CuCoAl2 in P4/mmm
functional: revPBE
Debye temperature from elastic constants: 501.7 K

C14 SrMg2 in P63/mmc
functional: DFT-PBEsol
theoretical energy band gap: 0.00 eV

RbOH in Cmcm, +1.5% shear, axes [010] and [001]
functional: TPSS
remark: doubtful: it relaxed to a cell whose proportions differ from the given one's by over 8%
directional harmonic mean hole mass ⟨1/mh*⟩⁻¹: 2.177 m₀
total energy per atom referenced to zero strain: 0.023 meV per atom
shear stress: 0.023 GPa

KSr2AsI2 in P-6m2
functional: DFT-PBEsol
remark: without LO-TO splitting
ω_max(Γ): 176 1/cm